Calculated properties

Task: estimate the harmonic transition-state theory on optB88-vdW//rev-vdW-DF2 result for the reaction Al(Me-amd)(CH3)2* → Al(Me-amd)(CH3)* + CH3* on Ru(10-11) (Me-amd: N,N'-dimethylacetamidinate) (remark: the same calculation in rev-vdW-DF2 missed its lab check on barriers; the saddle is mainly another motion than the bond's breaking).
Answer: log10 k_fwd (s⁻¹) at 200 °C 12.0, log10 k_fwd (s⁻¹) at 300 °C 12.1, log10 k_fwd (s⁻¹) at 400 °C 12.1, lg(k_rev/s⁻¹) at 300 °C, site-normalised, unit coverages 4.1 and log10 γ at 300 °C, γ = reaction probability per gas-surface collision 0.0

Task: estimate the harmonic transition-state theory on RPBE//rev-vdW-DF2 result for the reaction HF* → F* + H* on Mo(321).
Answer: log10 k_fwd (s⁻¹) at 200 °C 12.2, log10 k_fwd (s⁻¹) at 300 °C 12.3, log10 k_fwd (s⁻¹) at 400 °C 12.4, lg(k_rev/s⁻¹) at 300 °C, site-normalised, unit coverages -5.6 and log10 γ at 300 °C, γ = reaction probability per gas-surface collision -0.3